1. amorphous InGaZnO4 with 6.9 OH per nm², band of the Ga-O stretch of O bonded to Ga and Zn (mixed with the motion of the slab's own bonds; Zn-O stretch of O bonded to Ga and Zn; one mode per cell) at the reacting site after the step O-H* + O-ZnEt* → (O)2Zn* + C2H6 (earlier: ZnEt2 binds at O-H and loses Et as C2H6), 1.2 nm² cell: r2SCAN+rVV10 (remark: such values missed their lab check in r2SCAN+rVV10; one small patch, and a learned potential made the glass; the product may have lower forms) harm. freq. 628 cm^-1, harmonic vibrational frequency upon H-to-D isotopic substitution 625 cm^-1
2. C (Fd-3m), aluminum-vacancy complex (Al_C–Va_C), net spin moment: 1 μB for charge 0, 2 μB for charge -1: HSE (remark: such values missed their lab check) energy released on relaxing charge state 0 from the equilibrium geometry of charge state -1 to its own 0.13 eV, Huang–Rhys factor S for relaxation in charge state 0 from the geometry of charge state -1 1.8, effective phonon frequency ħΩ for charge state 0 in the 0/-1 configuration coordinate diagram 71 meV, energy released on relaxing charge state -1 from the equilibrium geometry of charge state 0 to its own 0.13 eV, Huang–Rhys factor S for relaxation in charge state -1 from the geometry of charge state 0 1.9, effective phonon frequency ħΩ for charge state -1 in the 0/-1 configuration coordinate diagram 68 meV
3. hydrogen-passivated Si(100)-2×1 surface with a single H on every dimer atom, C atom (in C8H18N2Ni; bonded to 3 H and C; C-C 1.50 Å) of the adsorbed product of the step Si-H* + Ni(iPr-amd)2 → Si-Ni(iPr-amd)* + HiPr-amd (iPr-amd = N,N'-diisopropylacetamidinato), adsorbate coverage of 0.85 per nm²: r2SCAN on r2SCAN+rVV10 geometries (remark: the product may have lower forms) Bader atomic charge q(C) in the electronic ground state -0.02 e, final-state Bader charge of C, including the core-hole charge -1.14 e, number of electrons gained by the adsorbate on core-hole formation from Bader analysis, which overestimates the charge transfer 0.29
4. thermal ALD of HfSi on Si-terminated HfSi(210) (axes b < c < a) from Hf(CH3)2Cp2, then SiH4, doses: 10 Pa for 2 s then 100 Pa for 10 s, with 5 s purges: a mean-field microkinetic model on optB88-vdW//rev-vdW-DF2 (worse than guessing on published processes) (remark: this model missed its lab check; the model has no sink for the precursor's carbon, so any that stays limits growth; no growth of HfSi, with solid SiC favoured; that may be false, as this functional puts deposition too far uphill) net areal density of Hf atoms added per cycle at 400 °C 0.00 atoms/nm², net areal density of Si atoms added per cycle at 400 °C 0.00 atoms/nm²
5. adsorbed SiCl4 → adsorbed SiCl3 + adsorbed Cl on Ni/Si-terminated NiSi(111) bearing 1.3 iPr-amd ligands per nm², 1.54 nm² cell, iPr-amd: N,N'-diisopropylacetamidinate: optB88-vdW//rev-vdW-DF2 (remark: the same calculation in rev-vdW-DF2 missed its lab check on clean surfaces' barriers; DFT didn't follow the whole path) E_a from the adsorbed reactant 0.49 eV, transition-state energy referenced to the vapor-phase reactant -0.16 eV
6. gaseous BF(OH2), name: aquafluoroboron: binary-encounter-Bethe (BEB) theory on G0W0 levels//ωB97X-D3(BJ) (remark: not checked against measurements) k_iz (Maxwellian, T_e = 2 eV) 9.4e-17 m³/s, k_iz (Maxwellian, T_e = 3 eV) 8.3e-16 m³/s, k_iz (Maxwellian, T_e = 5 eV) 5.8e-15 m³/s, k_iz (Maxwellian, T_e = 10 eV) 3.3e-14 m³/s
7. MgO (Fm-3m), N on O's site next to N on O's site, charge +1, spin 1/2, about D2h symmetry, nucleus: O with 6 Mg at 2.05 to 2.19 Å, 2.78 Å from the atom with the most spin, mean of 4 alike: r2SCAN on HSE06 geometries (remark: this charge is never the stable one; in a test radical the isotropic part was over 25% off the all-electron value) ¹⁷O Fermi contact term 1.93 MHz, ¹⁷O anisotropic HFCC A_aniso (A∥ = A_iso + 2A_aniso) -1.84 MHz
8. the reaction SiBrCl* → SiCl* + Br* on Sc/Si-terminated ScSi(010) (axes c < a < b): harmonic transition-state theory on r2SCAN+rVV10//rev-vdW-DF2 (remark: the same calculation in rev-vdW-DF2 missed its lab check on barriers; the saddle is mainly another motion than the bond's breaking) log10(k_1/s⁻¹), forward step, T = 200 °C 12.2, log10(k_1/s⁻¹), forward step, T = 300 °C 12.2, log10(k_1/s⁻¹), forward step, T = 400 °C 12.2
9. TaCl5/N2H4 thermal ALD of TaN on N-terminated ε-TaN(10-11), doses: 10 Pa for 2 s then 100 Pa for 10 s, with 5 s purges: a mean-field microkinetic model on rev-vdW-DF2 (worse than guessing on published processes) (remark: this model missed its lab check; the model lacks some of a nitride's states, so a lack of growth may be false; no growth of TaN; that may be false, as this functional puts deposition too far uphill) net areal density of N atoms added per cycle at 100 °C 0.00 atoms/nm², net areal density of Ta atoms added per cycle at 100 °C 0.00 atoms/nm²
10. two-step (AB) thermal ALD of Mo on single-crystal Mo(321), A = Mo(C6H6)2, B = H2, doses: 10 Pa for 2 s then 100 Pa for 10 s, with 5 s purges: a mean-field microkinetic model on RPBE//rev-vdW-DF2 (worse than guessing on published processes) (remark: this model missed its lab check; every site acts as a step edge in the model; the precursor already loosens a ligand as it lands; the model has no sink for the precursor's carbon, so any that stays limits growth; saturation is unsure, as dense layers rebuild the surface; no growth of Mo, with solid Mo2C favoured; that may be false, as this functional puts deposition too far uphill) net areal density of Mo atoms added per cycle at 100 °C 0.00 atoms/nm²
11. rearranged bare monoclinic ZrO2(001) after adsorption of 0.9 HF/nm², in-plane supercell area: 1.07 nm2: r2SCAN+rVV10 avg. Bader partial charge prior to modification, surface O binding 1 added H -1.27 e, mean Bader charge of surface O bonded to 1 added H, after modification -1.29 e, mean interatomic distance, prior to modification, along the O–Zr back bonds that stay intact, for surface O binding 1 added H 1.993 Å, mean O–Zr back-bond length after modification, intact back bonds of surface O bonded to 1 added H 2.177 Å
12. NiSi2 (Fm-3m), rhenium replacing silicon (Re_Si): r²SCAN Bader charge on Re -0.19 e, local magnetic moment on Re 0 Bohr magnetons, relaxation volume 0.2 Å^3, d_min(Re-Ni) 2.55 Å, d_min(Re-Si) 2.56 Å